compound & symmetry & functional & calculated ΔE$_g$ (smallest vertical gap minus band gap, GLLB-SC) [eV] \\
\hline
Sr2AlNbO6 & Fm-3m & GLLB-SC & 0.00 \\
Ba$_3$Sc$_2$O$_6$ & I4/mmm & GLLB-SC & 0.00 \\
In2Se3 & P-3m1 & GLLB-SC & 0.49 \\
Nb2Pd3Se8 & Pbam & GLLB-SC & 0.08 \\